Simulation summary

AM05 predicts that Ba$_{4}$IrS$_{6}$ [R-3c, No. 167] (remark: doubtful: the average over energy may be far from the value at the Fermi level itself, and can even change the other way) has a near-Fermi-level density of states (DOS, window half-width ≈ 0.4 eV) of 0.575 states/eV per atom.
LDA gives S-site Te in a sheet of InGeS$_{3}$ (4.17% Te substitution) a theoretical maximum gap around the Fermi energy of 1.534 eV and a theoretical occupied-unoccupied gap of 1.534 eV.
r2SCAN gives Mo substituting for Al in chalcopyrite AgAlS2 [I-42d] (1 in 10) a total spin magnetic moment of the cell of 1 Bohr magnetons and a largest local magnetic moment (spin contribution) of 0.643 Bohr magnetons.
HSE06 gives the NiAgCu$_{2}$ (11-20) surface [R3m, No. 160] (6.6 Å thick film) a theoretical energy band gap of 0.00 eV.
r²SCAN+SOC predicts that the YIrGe (110) surface [Pnma, No. 62] (5.4 Å thick film) (remark: doubtful: it includes the strain energy of another functional's geometry) has a surface energy γ of 1.79 J m⁻².
r2SCAN gives the (100) surface plane of tritin tetroxide (Sn$_{3}$O$_{4}$) [Pbam, No. 55] (14.6 Å thick film) a VBM depth below vacuum of 5.37 eV.
PET-MAD-S 1.6 (machine-learned potential) predicts that La$_{3}$RhZn$_{3}$Ge$_{2}$ [P-62m, No. 189] has a bulk modulus B of 67 GPa.
r2SCAN gives Pt5S3Se6Te [P3m1] a near-Fermi-level density of states (DOS, window half-width ≈ 0.4 eV) of 0.240 states/eV per atom.
HSE06 predicts that neutral antisite Pt on the Zr sublattice in MgZrPtPd [F-43m, No. 216] (32-atom supercell) has a near-Fermi-level density of states (DOS, window half-width ≈ 0.4 eV) of 0.465 states/eV per atom.
AM05 predicts that Ti-site W in anti-CdI2-type dititanium oxide [P-3m1, No. 164] (site fraction 1/18) (remark: doubtful: it includes the strain energy of another functional's geometry) has a substitution energy of 2.42 eV.
r2SCAN predicts that neutral antisite Au on the Ag sublattice (next to 9 Ag and 3 Au) in Au$_{2}$Ag$_{2}$In [R3m, No. 160] (35-atom supercell) has an average nearest-neighbor outward relaxation at the defect site of 0.001 Å and a maximum host-atom displacement of 0.022 Å.
MVS predicts that the (11-20) surface plane of rubidium hydrogen sulfide (RbHS) [R3m, No. 160] (15.5 Å thick film) has a theoretical energy band gap of 4.06 eV.
HSE06 predicts that Pd-site Lu in TaPd [P4/nmm, No. 129] (site fraction 1/16) has a substitution energy of 2.72 eV.
LDA gives a neutral Cu monovacancy (next to 12 Cu) in Cu$_{7}$Ge [Fm-3m, No. 225] (Ge-rich limit, 32-atom supercell) (remark: doubtful: it includes the strain energy of another functional's geometry) an E$_{form}$ of 1.14 eV.
r2SCAN predicts that the LaNiCu$_{2}$ (11-20) surface [R3m, No. 160] (8.2 Å thick film) has a work function φ of 3.43 eV.
AM05 predicts that AgBi$_{2}$F$_{8}$ [C2/m, No. 12] (remark: doubtful: the average over energy may be far from the value at the Fermi level itself, and can even change the other way) has a near-Fermi-level density of states (DOS, window half-width ≈ 0.4 eV) of 0.340 states/eV per atom.